Simulation summary

[r²SCAN] HfZnN₂ (No. 122), biaxially strained by +2.4% in the (001) plane: theoretical direct band gap = 3.168 eV
[LDA] Ni₂HfSi₂ (No. 139), under 20 GPa pressure: average volume per atom = 11.9 Å³/atom